Calculations on Hf1 Li2 Mo1 O4 (I$\bar{4}$m2) with r2SCAN meta-GGA yield a volume of 9.6 Å³/atom.

Calculations on La2TeI2 (P-3m1) with r2SCAN+rVV10 yield an energy of formation of -1.73 eV/atom.

With r2SCAN meta-GGA, we obtain for Co2 Si1 Ti1 (Fm$\bar{3}$m) a largest atomic moment of 1.17 μB, a magnetisation of 0.50 T, a size of the spin polarisation at Fermi level of 100 % and a lead of parallel spins over the best other order of 142 meV per magnetic atom. In experiments on it, the saturation moment per atom is 0.49 μB (L2_1).

Calculations on alpha-manganese(III) oxide hydroxide (double counting: following, kelvin: 600) with PBEsol+DMFT at 600 K, paramagnetic yield a paramagnet's gap by DMFT of 1.9 eV, a paramagnet's largest lasting local moment along one axis by DMFT of 3.9 μB and a largest instantaneous local moment along one axis by DMFT of 3.97 μB.

With derived from r2SCAN and from AFQMC on cohesion (with the RPA's size correction), we obtain for delafossite copper aluminum dioxide (R$\bar{3}$m) a cohesive energy by AFQMC per volume of 0.558 eV/Å³.

With r2SCAN meta-GGA, we obtain for Ca2 H5 Rb1 (I4/mcm) an energy of formation of -0.52 eV/atom.

Calculations on cubic perovskite calcium zirconium trioxide with vdW-DF-cx yield a calculated band gap of 3.35 eV.

Calculations on NaMn3O6 (P1) with r2SCAN meta-GGA (remark: the magnetic order is undecided) yield a largest atomic moment of 3.86 μB, a magnetisation of 0.52 T and a lead of parallel spins over the best other order of -32.5 meV per magnetic atom.

With DFT (PBE), we obtain for Mn1 O4 Ta1 (Pc) an energy of formation of -2.31 eV/atom.

With r2SCAN meta-GGA, we obtain for manganese silicon nitride (P4$_{1}$2$_{1}$2) a net moment of 0.00 μB/atom.

Calculations on I2 O3 Th2 (P$\bar{3}$m1) with r2SCAN+rVV10 yield an energy of formation of -3.14 eV/atom.

With HSE06 hybrid DFT, we obtain for H1 Sc1 Se2 (Cmc2$_{1}$) a calculated band gap of 1.65 eV.

Calculations on NaAlO(CO3) (P-6) with HSE06 hybrid DFT yield an energy of formation of -2.10 eV/atom.

Calculations on ordered Cs$_{0.5}$Na$_{0.5}$FeO$_{2}$ (P2$_{1}$) with r2SCAN meta-GGA yield a largest atomic moment of 3.49 μB, a magnetisation of 0.00 T and a lead of parallel spins over the best other order of -458 meV per magnetic atom.

Calculations on Ag1 Ba2 I1 O6 (Fm$\bar{3}$m) with r2SCAN+rVV10 yield a volume of 14.9 Å³/atom.

Calculations on K1 Sb1 Zn1 (P$\bar{6}$m2) with HSE06 hybrid DFT yield an energy of formation of -0.47 eV/atom.

With HSE06 hybrid DFT, we obtain for thallium iodate (R3m) a calculated least direct gap of 4.08 eV, a density of 6.46 g/cm³ and an energy above competing phases of -11 meV/atom. As measured, it has a density of 6.8 g/cm³ (trigonal).

With r2SCAN+rVV10, we obtain for Bi3 Hg1 Mg2 Rb3 (Cmme) a shear modulus of 11 GPa and a Young's modulus of 29 GPa.

Calculations on F6 Rb1 V1 (R$\bar{3}$m) with DFT (PBE) yield a calculated band gap of 3.08 eV.

With r2SCAN+rVV10, we obtain for V2Be2CN2 (R-3m) a density of 4.84 g/cm³, a cohesive energy of 5.94 eV/atom and a states at Fermi level of 0.232 per eV per atom.

With optB86b-vdW, we obtain for Ag1 Au1 Cl2 F2 (P2$_{1}$/c) a volume of 19.9 Å³/atom.

Calculations on La2Mn3RuSi4 (C2/m) with r2SCAN meta-GGA yield a volume of 18.2 Å³/atom.

Calculations on LiPt2AlO6 (R3) with r2SCAN+rVV10 yield an energy of formation of -1.52 eV/atom.

Calculations on B6 Gd2 Sc1 (P6/mmm) with DFT (PBE) yield a largest atomic moment of 6.97 μB, a magnetisation of 0.00 T, a size of the spin polarisation at Fermi level of 0.0 % and a lead of parallel spins over the best other order of -1 meV per magnetic atom.

With r2SCAN+D3, we obtain for Br7 Cl10 P1 (R3) a density of 2.93 g/cm³.

With HSE06 hybrid DFT, we obtain for Au1 O2 Y1 (P6$_{3}$/mmc) a calculated band gap of 3.64 eV.

Calculations on Cs2 F5 Sb1 (Cm) with r2SCAN meta-GGA yield an energy of formation of -2.82 eV/atom.

With r2SCAN+rVV10, we obtain for copper monobromide (P6$_{3}$/mmc) an energy of formation of -0.27 eV/atom. Experimentally, CuBr (cubic, F-43m) has a formation enthalpy of -105 kJ/mol.

With r2SCAN meta-GGA, we obtain for In5 K1 S8 (C2/m) a net moment of 0.00 μB/atom.

Calculations on Eu1 O3 Ta1 (Pm$\bar{3}$m) with r2SCAN meta-GGA (remark: the magnetic order is undecided) yield a largest atomic moment of 6.86 μB, a magnetisation of 1.25 T, a size of the spin polarisation at Fermi level of 8 % and a lead of parallel spins over the best other order of 3 meV per magnetic atom.

With HSE06 hybrid DFT, we obtain for La1 P3 Sr3 (C2) a calculated band gap of 1.65 eV.

Calculations on Cl6 Cr1 Cs2 Sn1 (I4/mmm) with r2SCAN+rVV10 yield an energy of formation of -1.78 eV/atom.